Calculated properties

transition-state theory on optB88-vdW//r2SCAN+rVV10 (no better than guessing on published processes) predicts that the initial uptake of bis(tert-butylimido)bis(dimethylamido)molybdenum after the inhibitor ethanol (100 Pa; a layer with a one-molecule gap in each cell wherever it stays) on bare Mo(110) surface relative to amorphous SiO₂ with 4.1 OH nm⁻² (precursor at 10 Pa) (remark: r2SCAN+rVV10 missed its lab check on sticking probabilities; first steps on ideal surfaces, not a film's selectivity; one patch of a glass that a learned potential made; the slab has a lower form; this approach missed its lab check on selectivity; uptake on Mo(110) is rough; uptake on SiO2 may be too high) has a log10 of the uptake selectivity for Mo(110) over SiO₂ (ratio of rates) at 150 °C of -28.3, a log10 of the uptake selectivity for Mo(110) over SiO₂ (ratio of rates) at 250 °C of -25.1 and a log10 of the uptake selectivity for Mo(110) over SiO₂ (ratio of rates) at 350 °C of -23.1.